Formula  Symmetry  Case  Method  Calculated band gap [eV]  experimental value
intermetallic YNi2Zn4  I4/mmm, No. 139  -  PBEsol+DMFT  0.00  -
Sn3SeS5  P3m1, No. 156  (0001)-plane biaxial strain: +1.5%, cell clamped out of plane  GW (G0W0 from HSE06)  2.07  -
rubidium mercury phosphide Rb4HgP2  R-3m, No. 166  -  PBE0  2.01  -
ZrTeS4  P2/m, No. 10  [100], [010] shear strain component = +5.4%  r2SCAN+D3(BJ)  1.18  -
Cd3Mg3Se5Te  P3m1, No. 156  -  HSE06  1.80  -
GeSi2  I-4m2, No. 119  +2.4% axial strain in the [001] direction  PBE0  1.64  -
φ-AgIn2  I4/mcm, No. 140  at 0.5 GPa  HISS  0.00  AgIn2 (C16, I4/mcm) at ambient pressure: band gap = 0 eV (a metal, no gap)
BaLuO6I  P312, No. 149  +1% biaxial strain parallel to (0001)  HSE06  4.19  -
CaMg3As2N6  P1, No. 1  -  SCAN  3.01  -
cesium thallium chloride Cs4TlCl5  I4, No. 79  -  HSE06  5.26  -
vanadium ruthenium germanide VRuGe  P-6m2, No. 187  lattice fixed to that of NbRuGe  HSE12s  0.00  -
In2AlP2Sb  P3m1, No. 156  lattice fixed to that of In2AlP2As  HSE06  1.34  -
orthorhombic FeTe2  -  at 3 GPa  r²SCAN  0.38  FeTe2 (marcasite, Pnnm) at ambient pressure: band gap = 0.92 eV (polycrystal, thermal gap, from data above 600 K)
intermetallic Nb2PtPd3  Pmm2, No. 25  -  SCAN+rVV10  0.00  -
Pb2CdSe2Te  P-3m1, No. 164  -  HSE06  0.94  -
Zn2Si2P3As  C2, No. 5  -  DD-RSH-CAM  1.91  -